amorphous HfO2 with 6.7 OH per 100 Å² of surface, reaction [C8H11O2Si]* + HfCp(NMe2)3 → NMe2* + [C8H11O2Si]Hf(C5H5)(NMe2)2* (HfCp(NMe2)3 = (cyclopentadienyl)tris(dimethylamido)hafnium) at a full inhibitor layer of trimethoxy(phenyl)silane (bound by SiPh(OMe)3 + H* → SiC8H11O2* + CH4O; 2.5 per nm²), 1.19 nm² slab cell, gas phase at 10 Pa by transition-state theory on optB88-vdW//r²SCAN+rVV10 (remark: not checked against measurements; from a constrained structure, not a true saddle; one patch of a glass that a learned potential made; with estimated vibrations) => Arrhenius activation energy of the reaction from the adsorbed state (250 °C) 4.11 eV, log10 of the rate constant of the reaction from the adsorbed state in s⁻¹ (250 °C) -31.5, log10 of the reaction probability per collision (250 °C) -41.4
bare Ru(0001) surface, reaction Co(CO)3(NO) → Co(CO)2(NO)* + CO* at a full inhibitor layer of (dimethylamino)trimethylsilane (bound by SiMe3(NMe2) → SiC5H14N* + ½ H2; 1.9 per nm²), less one molecule per cell,, supercell area of 1.57 nm² by r²SCAN+rVV10 (remark: an unconfirmed saddle) => Bader charge of the reacting Co atom at the transition state 0.63 e, Bader charge of the reacting C atom at the transition state 0.78 e
bare W(110) surface, reaction MoO2(acac)2 → MoO(acac)2* + O* (MoO2(acac)2 = bis(acetylacetonato)dioxomolybdenum) at a full inhibitor layer of acetic acid (bound by AcOH → C2H3O2* + ½ H2; 7.4 per nm²), less one molecule per cell,, supercell area of 1.48 nm² by optB88-vdW//r²SCAN+rVV10 (remark: not checked against measurements; the inhibitors move aside, over an unknown barrier) => reaction energy (from the separated reactants to the adsorbed products) -1.09 eV
amorphous SiO2 with 4.1 OH per 100 Å² of surface, reaction O-H* + Ru(tmm)(CO)3 → O-Ru(CO)3(tmm·H)* (Ru(tmm)(CO)3 = tricarbonyl(trimethylenemethane)ruthenium) at a full inhibitor layer of (dimethylamino)dimethyl(octyl)silane (bound by SiMe2(nOct)(NMe2) + H* → SiC10H23* + C2H7N; 2.8 per nm²), less one molecule per cell,, 1.45 nm² slab cell, gas phase at 10 Pa by transition-state theory on r²SCAN+rVV10 (remark: not checked against measurements; one patch of a glass that a learned potential made; the reference layer relaxed to a lower form; the slab has a lower form; with estimated vibrations) => Arrhenius activation energy of the reaction from the adsorbed state (250 °C) 1.64 eV, log10 of the prefactor of the reaction from the adsorbed state in s⁻¹ (250 °C) 12.0, log10 of the rate constant of the reaction from the adsorbed state in s⁻¹ (250 °C) -3.8, log10 of the reverse rate constant in s⁻¹ (250 °C) 0.1, log10 of the forward rate per site in s⁻¹, ignoring the reverse reaction (250 °C) -11.4
bare Cu(111) surface, reaction C4H3S* + H2O → thiophene + OH* at a full inhibitor layer of thiophene (bound by thiophene → C4H3S* + ½ H2; 4.7 per nm²), supercell area of 1.48 nm² by r²SCAN+rVV10 (remark: the reference surface relaxed to a lower form; the surface rearranged as it relaxed) => H-C distance at the transition state (a bond that the reaction forms) 1.36 Å, O-H distance at the transition state (a bond that the reaction breaks) 1.19 Å, C-Cu distance at the transition state (a bond that the reaction breaks, shorter of two) 2.22 Å, C-Cu distance at the transition state (a bond that the reaction breaks, longer of two) 3.18 Å, S-Cu distance at the transition state (a bond that the reaction breaks) 2.42 Å, lower bound on the transition state's imaginary frequency 846 cm-1
NH-functionalized TiN(111) with all sites of the next N plane taken by NH, reaction N-H* + MoOCl4 → N-MoOCl3* + HCl, 0.93 nm² slab cell, gas phase at 10 Pa by transition-state theory on optB88-vdW//r²SCAN+rVV10 (remark: r2SCAN+rVV10 missed its lab check on sticking probabilities; crowded by its periodic images; its electronic state is in doubt; the adsorbed molecule is an ion; the path was followed in a higher electronic state; the saddle may be that of another motion) => log10 of the net rate per site in s⁻¹, ignoring competing reactions (150 °C) -11.0, log10 of the net rate per site in s⁻¹, ignoring competing reactions (250 °C) -6.2, log10 of the net rate per site in s⁻¹, ignoring competing reactions (350 °C) -3.0, log10 of the net rate per site in s⁻¹, ignoring competing reactions (450 °C) -0.6